According to r²SCAN, Nb5W4 (space group I4/mmm) has an abs. cross section per particle volume (small sphere in water, 400–700 nm) of 11 μm²/μm³ and an abs. cross section per particle volume (small sphere in water, 700–1350 nm) of 4.2 μm²/μm³.
According to r²SCAN, ScPt9Sn2 (space group P4/mmm) has an abs. cross section per particle volume (small sphere in water, 400–700 nm) of 9.4 μm²/μm³ and an abs. cross section per particle volume (small sphere in water, 700–1350 nm) of 2.9 μm²/μm³.